Simulation summary

With r2SCAN, we obtain for BaLaCdTaO6 in Cm a distance between the nearest tantalum and oxygen atoms of 1.94 Å, a distance between the nearest cadmium and oxygen atoms of 2.27 Å, a distance between the nearest lanthanum and oxygen atoms of 2.41 Å and a distance between the nearest barium and oxygen atoms of 2.57 Å.

Calculations on Er5Ru19P12 in P-62m with r2SCAN yield a distance between the nearest ruthenium and phosphorus atoms of 2.26 Å, a distance between the nearest erbium and phosphorus atoms of 2.95 Å and a distance between the nearest erbium and ruthenium atoms of 3.01 Å.

Calculations on Tl2AgMnCl5 in Cmc2_1 with r2SCAN+U+rVV10 yield a distance between the nearest silver and chlorine atoms of 2.49 Å, a distance between the nearest manganese and chlorine atoms of 2.55 Å and a distance between the nearest thallium and chlorine atoms of 3.06 Å.

With r2SCAN+rVV10, we obtain for C6H8N2S4 in P2_1/c a distance between the nearest carbon and hydrogen atoms of 1.09 Å, a distance between the nearest carbon and nitrogen atoms of 1.29 Å and a distance between the nearest carbon and sulfur atoms of 1.75 Å.

With r2SCAN, we obtain for PdAu8 in I4/mmm a smallest gold–gold separation d_min of 2.85 Å and a distance between the nearest palladium and gold atoms of 2.86 Å.

Calculations on BaPtH6 in R-3m with r2SCAN yield a distance between the nearest platinum and hydrogen atoms of 1.63 Å and a distance between the nearest barium and hydrogen atoms of 2.82 Å.

Calculations on Ca2NiTa2O8 in C2/c with r2SCAN+U yield a distance between the nearest tantalum and oxygen atoms of 1.86 Å, a distance between the nearest nickel and oxygen atoms of 2.08 Å and a distance between the nearest calcium and oxygen atoms of 2.19 Å.

With r2SCAN, we obtain for Ba3Pt7In2 in R-3m a distance between the nearest platinum and indium atoms of 2.71 Å, a smallest platinum–platinum separation d_min of 2.81 Å, a distance between the nearest barium and platinum atoms of 3.32 Å and a distance between the nearest barium and indium atoms of 3.36 Å.

Calculations on NaPbF3 in R3c with r2SCAN yield a distance between the nearest sodium and fluorine atoms of 2.24 Å and a distance between the nearest lead and fluorine atoms of 2.37 Å.

With r2SCAN, we obtain for Li3Cr2US6 in C2/m a distance between the nearest chromium and sulfur atoms of 2.49 Å, a distance between the nearest lithium and sulfur atoms of 2.51 Å and a distance between the nearest uranium and sulfur atoms of 2.70 Å.

With r2SCAN+U, we obtain for Na3NiOs2O9 in P-3m1 a distance between the nearest osmium and oxygen atoms of 1.83 Å, a distance between the nearest nickel and oxygen atoms of 2.00 Å and a distance between the nearest sodium and oxygen atoms of 2.68 Å.

With r2SCAN, we obtain for Rh2MoAl in P4/mmm a distance between the nearest rhodium and aluminum atoms of 2.56 Å and a distance between the nearest rhodium and molybdenum atoms of 2.74 Å.

With r2SCAN, we obtain for BaNiAs in P213 a distance between the nearest nickel and arsenic atoms of 2.34 Å and a distance between the nearest barium and nickel atoms of 3.07 Å.

With r2SCAN, we obtain for Ca2AgAl7 in P4mm a distance between the nearest silver and aluminum atoms of 2.55 Å, a smallest aluminum–aluminum separation d_min of 2.57 Å, a distance between the nearest calcium and aluminum atoms of 3.23 Å and a distance between the nearest calcium and silver atoms of 3.24 Å.

Calculations on FeGe4P4 in P1 with r2SCAN yield a distance between the nearest iron and phosphorus atoms of 2.26 Å and a distance between the nearest germanium and phosphorus atoms of 2.30 Å.

Calculations on Sr3Au3Si in C2/m with r2SCAN yield a distance between the nearest gold and silicon atoms of 2.47 Å, a smallest gold–gold separation d_min of 2.81 Å and a distance between the nearest strontium and gold atoms of 3.16 Å.

Calculations on YZr4Rh5 in P4/mmm with r2SCAN yield a distance between the nearest zirconium and rhodium atoms of 2.75 Å and a distance between the nearest yttrium and rhodium atoms of 3.09 Å.

Calculations on Sc6Si2C in Fm-3m with r2SCAN yield a distance between the nearest scandium and carbon atoms of 2.18 Å and a distance between the nearest scandium and silicon atoms of 3.10 Å.

With r2SCAN+rVV10, we obtain for potassium tetrabromopalladate(II) (K2PdBr4) in P4/mmm a distance between the nearest palladium and bromine atoms of 2.46 Å and a distance between the nearest potassium and bromine atoms of 3.35 Å.

With r2SCAN, we obtain for SrZr3N4 in P6_3/mmc a distance between the nearest zirconium and nitrogen atoms of 2.23 Å and a distance between the nearest strontium and nitrogen atoms of 2.61 Å.

With r2SCAN+U, we obtain for MgFe(SeO4)2 in I-4m2 a distance between the nearest selenium and oxygen atoms of 1.65 Å, a distance between the nearest magnesium and oxygen atoms of 2.19 Å and a distance between the nearest iron and oxygen atoms of 2.20 Å.

With r2SCAN, we obtain for ScCoAl2 in Cmcm a distance between the nearest cobalt and aluminum atoms of 2.42 Å and a distance between the nearest scandium and cobalt atoms of 2.58 Å.

With r2SCAN, we obtain for EuPt2(SO4)4 in C2/m a distance between the nearest sulfur and oxygen atoms of 1.45 Å, a distance between the nearest platinum and oxygen atoms of 1.97 Å and a distance between the nearest europium and oxygen atoms of 2.46 Å.

Calculations on ordered NiSb0.75As0.25 in P-6m2 with r2SCAN yield a smallest nickel–nickel separation d_min of 2.41 Å, a distance between the nearest nickel and arsenic atoms of 2.53 Å and a distance between the nearest nickel and antimony atoms of 2.57 Å.

Calculations on Ag2BiO3 in Pnn2 with r2SCAN yield a distance between the nearest bismuth and oxygen atoms of 2.09 Å and a distance between the nearest silver and oxygen atoms of 2.12 Å.

With r2SCAN, we obtain for Mg6IrPt5 in P2/m a distance between the nearest magnesium and iridium atoms of 2.69 Å and a distance between the nearest magnesium and platinum atoms of 2.70 Å.

Calculations on C4H6N6O in Cc with r2SCAN+rVV10 yield a distance between the nearest hydrogen and oxygen atoms of 0.98 Å, a distance between the nearest hydrogen and nitrogen atoms of 1.05 Å, a distance between the nearest carbon and hydrogen atoms of 1.08 Å and a distance between the nearest carbon and nitrogen atoms of 1.31 Å.

Calculations on Mn3O5 in P-1 with r2SCAN+U yield a distance between the nearest manganese and oxygen atoms of 1.86 Å.

With r2SCAN, we obtain for SrCa3Al8 in R3m a smallest aluminum–aluminum separation d_min of 2.82 Å, a distance between the nearest calcium and aluminum atoms of 3.30 Å and a distance between the nearest strontium and aluminum atoms of 3.34 Å.

With r2SCAN, we obtain for Lu4N2S3 in C2/m a distance between the nearest lutetium and nitrogen atoms of 2.10 Å and a distance between the nearest lutetium and sulfur atoms of 2.65 Å.

Calculations on CoIrGa2 in P4/mmm with r2SCAN yield a distance between the nearest cobalt and gallium atoms of 2.49 Å and a distance between the nearest iridium and gallium atoms of 2.62 Å.

With r2SCAN, we obtain for Na3Tl2RuO6 in C2/m a distance between the nearest ruthenium and oxygen atoms of 2.00 Å, a distance between the nearest sodium and oxygen atoms of 2.35 Å and a distance between the nearest thallium and oxygen atoms of 2.37 Å.